Calculated properties

## monoclinic BrI2Pt (space group No. 15)
DFT-PBEsol results
remark: doubtful: it relaxed to a cell whose proportions differ from the given one's by over 8%
theoretical bandgap energy: 0.12 eV

## CoFCl (space group P21/m), spins parallel
DFT-HSE06 results
theoretical bandgap energy: 3.56 eV

## orthorhombic CTe2 (space group No. 60)
DFT (LDA) results
theoretical bandgap energy: 1.15 eV

## Zr2CoGe2 (space group C2/m), at 5 GPa
DFT-PBEsol results
theoretical bandgap energy: 0.00 eV

## triclinic C12H12Cl4N2Pd (space group No. 2)
HSE06+D3(BJ) results
theoretical bandgap energy: 2.38 eV

## hexagonal O3Sb2 (space group No. 186)
DFT-HSE06 results
theoretical bandgap energy: 1.64 eV
observed: O3Sb2 (senarmontite, Fd-3m): band gap 4.2 eV

## hexagonal ordered InTe0.5Se0.5 (space group No. 187)
HSEsol results
theoretical bandgap energy: 0.59 eV

## InGa2BP4 (space group Imm2)
DFT-PBEsol results
theoretical bandgap energy: 0.41 eV